Calculated properties

Calculations on the reaction Al(C2H5)3* → Al(C2H5)2* + C2H5* on Al-terminated γ-TiAl(110) precovered with 3.7 N(CH3)2 per nm² (A = 1.37 nm²) with RPBE//rev-vdW-DF2 (remark: the barrier may be far too high, as the path may not begin at the reactant's lowest pose; the layer rearranges into a higher form than its reference, and a lower one may exist; getting through the layer probably has a higher barrier; it binds differently on the clean surface) yield a TS energy shift, covered minus clean surface, gas-referenced of 1.99 eV.